Calculated properties

Ni2IrSb6 (space group P-31m) / r²SCAN / Vzz at the Ir nucleus: -4.00 ×10²¹ V/m² / η of the EFG at Ir: 0.00
AuB2Rh5Sc2 (space group P4/mbm) / r²SCAN / magnitude of the Au quadrupole coupling constant: 50.5 MHz / position of the highest-frequency peak in the gold NQR spectrum: 25.2 MHz